Computed values

V3B7 [P6/m, hexagonal] by r2SCAN → density 4.73 g/cm3, energy relative to competing phases 26 meV/atom, atomisation energy per atom 6.41 eV per atom, electronic DOS g(EF) 0.27 per eV per atom